Simulation summary

With r²SCAN+rVV10, we obtain for the band of the rock of CH3 bonded to Si (mixed with the wag of SiH2 bonded to C and Ge; the lower in wavenumber of 2 such; one mode per cell) at the reacting site after the step SiH3CH3(g) → SiH2CH3* + H* (at neighbouring atoms of two dimers in one row (bare Si and bare Ge)) on (2×1) reconstruction of clean Si(001) (2.4 nm² cell) (remark: not checked against measurements; this method's intensities are noisy on Si and Ge, and weak ones by twofold or more; the product may have lower forms) an infrared intensity (per cell, field normal to the surface) of 110 km/mol.